First-principles data

Compound & Space group & Case & Method & Remark & Result \\
\hline
MoNi$_{3}$Pt$_{3}$(0001) & P6$_{3}$/m & 4.3 Å thin film & vdW-DF2 & - & work function Φ 5.52 eV \\
FePd$_{6}$W & P4/mmm & nickel dopant on an iron site (NiFe), 1/4 substitution & r2SCAN+rVV10 & - & electronic density of states near the Fermi level (within about 0.4 eV) 0.649 states/eV per atom; spin polarization ratio near the Fermi energy -33.45 %; total spin magnetic moment of the cell 14.85 μB; max. atomic spin moment m$_{s}$ 3.615 μB \\
orthorhombic BeN$_{2}$Si(010) & Pna2$_{1}$ & 11.5 Å thin film & rSCAN & - & ionization potential 6.67 eV \\
Ti4InGeN2 & P-6m2 & C substituting for N, 1 in 8 & DFT-PBEsol & - & substitution energy E$_{sub}$ 1.62 eV \\
BiO$_{4}$P(100) & Cmcm & 3.5 Å thin film & DFT-HSE06 & - & ionization potential 8.26 eV \\
AuORb & I4/mmm & - & DFT-r2SCAN & - & second-order elastic constant C$_{44}$ 7.43 GPa; Poisson's ratio (Voigt–Reuss–Hill average) 0.315; longitudinal wave speed c$_{L}$ in a polycrystal 2.639 km s⁻¹; polycrystalline shear wave velocity 1.371 km s⁻¹; Debye characteristic temperature from elastic data 158.1 K \\
MoSiZr(010) & Pnma & 3.5 Å thin film & DFT-r2SCAN & - & mean nearest-neighbour distance 2.466 angstrom; film thickness (nucleus to nucleus) 1.925 angstrom; minimum interatomic distance 2.235 angstrom \\
NbO$_{4}$Ru & P-42$_{1}$m & - & PBEsol+DMFT & - & max. long-lived d moment (PM state) 0.547 μB; largest unscreened (instantaneous) d-shell local moment 1.461 μB; quasiparticle mass renormalisation 2.140 \\
Mg$_{3}$SeTe$_{2}$ & Immm & - & HSE12 & - & directional harmonic mean hole mass ⟨1/m$_{h}$*⟩⁻¹ 0.460 m_e; Voigt–Reuss–Hill shear modulus 36.61 GPa; Hill-averaged Young's modulus 89.95 GPa; E$_{mix}$ (ref. MgSe and MgTe, both Fm-3m) 23.88 meV/atom; Poisson's ratio (Voigt–Reuss–Hill average) 0.229; longitudinal wave speed c$_{L}$ in a polycrystal 4.720 km s⁻¹ \\
AlNi$_{4}$ZnZr$_{2}$(10-10) & P-3m1 & 14.1 Å thin film & DFT-HSE06 & - & work function Φ 3.68 eV \\
Ag2ZnSnS2Te2 & Fmm2 & neutral S vacancy, 32-atom cell, from the pure elements & DFT-HSE06 & doubtful: it includes the strain energy of another functional's geometry & ΔE$_{f}$ 1.64 eV \\
Cu$_{8}$Ni$_{4}$Sr & C2/m & - & HSE12s & - & electronic density of states near the Fermi level (within about 0.4 eV) 0.281 states/eV per atom \\